DFT results

NaNbS2 (space group P6_3/mmc), -1.5% uniaxial strain along [0001] / optB88-vdW / calculated E_g: 0.66 eV
fluorite-type barium chloride / DFT (PBEsol) / calculated E_g: 5.53 eV
antifluorite sodium selenide (space group Fm-3m) / WC / calculated E_g: 1.98 eV
rock-salt LiCl (space group Fm-3m), +1.5% biaxial strain in the (110) plane / GW (G0W0 from PBE) / calculated E_g: 8.78 eV [expt.: unstrained LiCl (NaCl structure, Fm-3m): band gap 9.4 eV]
SiTiN2 (space group P4/nmm) / PW91 / calculated E_g: 0.00 eV
ordered Sc0.5Al0.5N (space group P3m1), +2.4% biaxial strain in the (0001) plane / GW (G0W0 from PBE) / calculated E_g: 3.81 eV
Li5Mg3 (space group Cmmm) / DFT (PBE) / calculated E_g: 0.00 eV
zinc blende indium(III) antimonide (space group F-43m), at 4 GPa / PBEsol0 / calculated E_g: 1.27 eV [expt.: InSb (zincblende, F-43m) at ambient pressure: band gap 0.17 eV (300 K)]
ordered Hf0.5Zr0.5C (space group P-6m2) / DFT-LDA / calculated E_g: 0.00 eV
ordered Cd0.5Mg0.5S (space group P3m1) / DFT (PBEsol) / calculated E_g: 1.89 eV
L12 TiRh3 / DFT-LDA / calculated E_g: 0.00 eV [expt.: band gap 0 eV (a metal, no gap)]
rock-salt LiBr (space group Fm-3m), at 5 GPa / DFT (r2SCAN) / calculated E_g: 6.40 eV [expt.: LiBr (NaCl structure, Fm-3m) at ambient pressure: band gap 7.6 eV]